ordered Ge<sub>0.5</sub>Si<sub>0.5</sub>O<sub>2</sub> (Cmmm); PBE+D3; calculated energy band gap 3.04 eV
half-Heusler TiCoSb (110), 8.3 Å film; DFT (r2SCAN); average distance from each atom to its closest neighbor 2.404 Å; geometric slab thickness excluding atomic radii 6.649 Å; shortest interatomic distance d<sub>min</sub> 2.251 Å
Ga<sub>3</sub>AsSb<sub>2</sub> (11-20) (P3m1), 6.4 Å film; DFT (PBE); valence band maximum below the vacuum level 4.73 eV
Zr4PtPd3Si2Ge2 (Pm); DFT (PBE); formation energy referenced to the Pm phases of Zr<sub>4</sub>PtPd<sub>3</sub>Si<sub>4</sub> and Zr<sub>4</sub>PtPd<sub>3</sub>Ge<sub>4</sub> -5.211 meV per atom
Hf<sub>2</sub>Ta<sub>3</sub>C<sub>5</sub> (Immm); PET-OMat-S (machine-learned potential) (remark: without LO-TO splitting); top zone-centre optical mode 629 cm⁻¹
zinc-blende GeC (F-43m); TPSS (remark: doubtful: it includes the strain energy of another functional's geometry); alloy formation energy referenced to the Fd-3m phases of carbon and germanium 351.5 meV per atom
SiP (C2/m), sheet, 2 layers; HSE06@PBE; CBM depth below vacuum 3.70 eV
Ti<sub>3</sub>Co<sub>3</sub>GeSi<sub>2</sub> (P31m), neutral Ti vacancy, 27-atom cell, from the pure elements; DFT (r2SCAN); formation energy E<sub>f</sub> 3.14 eV
Ca<sub>2</sub>Au<sub>2</sub>Pb (100) (P4/mbm), 7.9 Å film; DFT (r2SCAN) (remark: doubtful: it includes the strain energy of another functional's geometry); surface energy γ 0.85 J m⁻²
In<sub>2</sub>GaTe<sub>2</sub>Se (P3m1), Ge substitutional on Ga, 1 in 4; r2SCAN+rVV10; near-Fermi-level density of states (DOS, window half-width ≈ 0.4 eV) 0.391 states/eV per atom
Ba<sub>2</sub>P (10-11) (R-3m), 11.7 Å film; SevenNet-0 (machine-learned potential); surface energy γ 0.33 J m⁻²
ordered In<sub>0.5</sub>Ga<sub>0.5</sub>Te (P-6m2); rev-vdW-DF2; elastic tensor component C<sub>44</sub> 8.22 GPa; Voigt-Reuss-Hill Poisson ratio ν<sub>VRH</sub> 0.251
CoNiSi<sub>2</sub> (Pmc2<sub>1</sub>), Ga substitutional on Si (next to 4 Co, 2 Ni and 2 Si), 1 in 16; DFT (r2SCAN); near-Fermi-level density of states (DOS, window half-width ≈ 0.4 eV) 0.319 states/eV per atom
CsCl-type LiMg; DFT-LDA; bulk modulus B 29 GPa
CsRbPdHgI<sub>6</sub> (I-4m2); DFT (PBE); highest Γ-point phonon frequency of the simulation cell 190.5 cm⁻¹
BaAu<sub>2</sub>PbO<sub>4</sub> (010) (C2/m), 3.8 Å film; PW91 (remark: doubtful: it includes the strain energy of another functional's geometry); surface energy γ 0.44 J m⁻²
MgO (001), 10.6 Å film; SCAN; surface energy γ 1.12 J m⁻² [lab value: surface energy 1.2 J/m² ((001) face, extrapolated to 0 K, cleavage or contact angle)]
CrB-type VB (Cmcm), (001) surface, 7.4 Å film; PW91 (remark: doubtful: it includes the strain energy of another functional's geometry); surface energy γ 3.82 J m⁻²
InGaScSb<sub>3</sub> (I4mm), Cd substitutional on In, 1 in 5; DFT-LDA; near-Fermi-level density of states (DOS, window half-width ≈ 0.4 eV) 0.477 states/eV per atom
Ag<sub>6</sub>InSn (Pmm2), neutral Sn vacancy, 32-atom cell, from the pure elements; DFT (PBE) (remark: doubtful); formation energy E<sub>f</sub> -0.49 eV
VAlO<sub>3</sub> (R3c), Sn substitutional on vanadium, 1 in 8; DFT (PBE) (remark: doubtful); near-Fermi-level density of states (DOS, window half-width ≈ 0.4 eV) 0.469 states/eV per atom; spin polarization near E<sub>F</sub> 99.99 %
rhombohedral GeBiSbTe₄ (R3m, #160), sheet, 1 layer; optB88-vdW; formation enthalpy -0.10 eV/atom
GaAl<sub>2</sub>N<sub>3</sub> (P3m1), neutral Al vacancy (site 1 of 2), 24-atom cell, from the pure elements; DFT (PBEsol); formation energy E<sub>f</sub> 9.35 eV
TiN, neutral O at an interstitial site, 32-atom cell, N-rich; DFT (r2SCAN); formation energy E<sub>f</sub> 2.16 eV